DFT results

Sc2YAl2N5 (space group R3m), +3% biaxial strain in the (0001) plane by DFT (PBEsol) (remark: without LO-TO splitting) -> highest Γ-point phonon frequency 659 cm^-1
Ga$_3$AgBa (space group I4mm) by BLYP -> atomic volume 25.8 Å³/atom
Cu$_8$Ag (space group I4/mmm), (001) biaxial strain, ε = +2.4% by r2SCAN meta-GGA -> mean in-plane normal stress in the tension-positive convention 1.735 GPa
calcium metavanadate (space group C2/m) by HSE06 hybrid DFT -> theoretical band gap 4.43 eV